Simulation summary

elementary step CH₃CH₂I* ⟶ CH₂CH₂I* + H* on a Rh(111) surface precovered with hexafluoroacetylacetonate at 1.3 nm⁻², 1.57 nm² cell, hfac: hexafluoroacetylacetonate by optB88-vdW//rev-vdW-DF2 (remark: the same calculation in rev-vdW-DF2 missed its lab check on clean surfaces' barriers; an adsorbed state may be short-lived; further bonds break past the saddle) -> reverse activation energy relative to the separately adsorbed products 0.63 eV
Pt(111) surface under thermal ALD of Pt with Pt(CH₂CHCH₂)₂, CH₃CH₂I and H₂ supplied in turn, doses: 10 Pa for 2 s then 100 Pa for 10 s then 100 Pa for 10 s, with 5 s purges by a mean-field microkinetic model on r2SCAN+rVV10//rev-vdW-DF2 (worse than guessing on published processes) (remark: this model missed its lab check; the precursor already loosens a ligand as it lands; the model has no sink for the precursor's carbon, so any that stays limits growth; self-limited growth; growth that counts as self-limited may still rise with the dose) -> net Pt deposition per ALD cycle at 300 °C 16 atoms/nm², net Pt deposition per ALD cycle at 400 °C 7.5 atoms/nm²
InAs (F-43m), under a constant hydrostatic pressure of 4 GPa, in shear on (111) along [11-2], other stresses relaxed, stress and strain counted from the hydrostatic state by RPBE (remark: not checked against measurements) -> ideal shear strength (first maximum of the true stress) 2.73 GPa, γ_eng at τ_peak 31.5 %
As_Si at the coincidence interface of tetragonal MoSi₂(110) with elemental Ru(0001), Γ = 1/1.24 atoms/nm², 7:19 interface supercell, twisted by 4.2°, Ru lattice strained 1.6% and 1.3% by RPBE (remark: the same calculation in r2SCAN missed its lab check; an idealized interface, with no sites tried inside the Ru; the conductor would break within itself first) -> Rice-Wang change in cleavage work per impurity atom (negative when embrittling), impurity left on the MoSi₂ side of the cleaved interface -0.57 eV